With r2SCAN meta-GGA, we obtain for BiO4V (C2) an enthalpy of formation of -2.06 eV atom⁻¹.
With PET-OMat-S (machine-learned potential), we obtain for phosphorus-site selenium (next to 3 Pd) in La2P2PdPt (P-6m2) (1 in 8) a substitution energy of -0.14 eV.